r2SCAN+rVV10 gives Tl2YBiSe4 [P2/m] a CBM effective mass of 0.23 m_0.

r2SCAN+U shifted to the HSE06 gap gives FeP2O6 [C2/c] an E_onset (direct absorption, α = 1/μm) of 4.60 eV, a calculated absorption onset energy minus bandgap of 0.63 eV, an E_onset (direct absorption, α = 10/μm) of 7.13 eV, a coefficient of direct absorption for 589 nm light of 0.00 per μm and an ideal solar cell efficiency η (thickness L = 0.5 μm, direct absorption) of 0.0 %.